r²SCAN+rVV10 run on P63/mmc La(0001) on I-42d CuInTe2(103) finished: shortest interatomic distance across the interface = 3.09 Å, interface dipole barrier = -1.20 eV
r²SCAN with hybrid band edges run on a-Hf0.7Sr0.3O1.7 gate dielectric on 4H-SiC (remark: a learned potential made the glass) finished: valence band offset of the semiconductor with respect to the insulator = 2.523 eV